{"compound": "EuCuCoP2", "space_group": "I-4m2", "method": "LDA+U", "net spin moment [μB/atom]": 1.4}
{"compound": "ZrPd2Mg", "space_group": "Fm-3m", "method": "hybrid DFT (HSE06)", "lowest ω_opt(Γ) (< 0 if imaginary) [cm⁻¹]": 83.78}